{"compound": "AcCuSn", "space_group": "P4_2mc, tetragonal", "method": "r2SCAN meta-GGA", "magnetic moment [μB/atom]": 0.00}
{"compound": "ScCoSn", "space_group": "Imm2, orthorhombic", "method": "r2SCAN meta-GGA", "spin polarisation of a current along its best direction [%]": 0.0, "largest altermagnetic splitting [eV]": 0.00, "mean altermagnetic splitting [eV]": 0.000, "lead of the best altermagnetic order over the best other [meV per magnetic atom]": -149.6}
{"compound": "Rb9Cr2P4H5", "space_group": "C2/m, monoclinic", "method": "r²SCAN+rVV10", "formation energy [eV/atom]": -0.28}
{"compound": "CaHfNi4Si4", "space_group": "P4/mmm, tetragonal", "method": "r2SCAN meta-GGA", "formation energy [eV/atom]": -0.70}
{"compound": "Co2Pt5Sn", "space_group": "P4/mmm, tetragonal", "method": "DFT (PBE)", "volume [Å³/atom]": 15.2}
{"compound": "CaMgZn4N4", "space_group": "P-3m1, trigonal", "method": "HSE06 hybrid DFT", "calculated band gap [eV]": 1.64}
{"compound": "NaAuBr4", "space_group": "P-42c, tetragonal", "method": "HSE06 hybrid DFT", "volume [Å³/atom]": 36.4}
{"compound": "Rb2PdH4", "space_group": "P4_2/mnm, tetragonal", "method": "HSE06 hybrid DFT", "calculated least direct gap [eV]": 4.34}
{"compound": "HSBr", "space_group": "P2_1, monoclinic", "method": "rev-vdW-DF2", "formation energy [eV/atom]": -0.05}
{"compound": "Tl2C6S", "space_group": "R-3m, rhombohedral", "method": "r²SCAN+rVV10", "density [g/cm³]": 5.33, "energy above competing phases [meV/atom]": 34, "cohesive energy [eV/atom]": 6.11, "states at Fermi level [per eV per atom]": 0.02}
{"compound": "EuZrF6", "space_group": "Fm-3m, cubic", "method": "DFT (PBE)", "calculated least direct gap [eV]": 0.52}
{"compound": "KLu(SO4)2", "space_group": "P-3m1", "method": "r2SCAN meta-GGA", "formation energy [eV/atom]": -2.22}
{"compound": "RbMnI3", "space_group": "P6_3/mmc, hexagonal", "method": "r²SCAN+U", "magnetic moment [μB/atom]": 0.00}
{"compound": "PdVF7", "space_group": "P-1, triclinic", "method": "r²SCAN+U", "density [g/cm³]": 4.13, "energy above competing phases [meV/atom]": 60}
{"compound": "Sr2NiIrO6", "space_group": "P4/m, tetragonal", "method": "r2SCAN meta-GGA", "density [g/cm³]": 7.26, "energy above competing phases [meV/atom]": 83, "cohesive energy [eV/atom]": 5.09, "states at Fermi level [per eV per atom]": 0.36}
{"compound": "Cu2SiSe3", "space_group": "Cc, monoclinic", "method": "r2SCAN meta-GGA", "density [g/cm³]": 5.25, "energy above competing phases [meV/atom]": 18, "cohesive energy [eV/atom]": 3.69, "measured": "density 5.237 g/cm³ (β, monoclinic, X-ray density)"}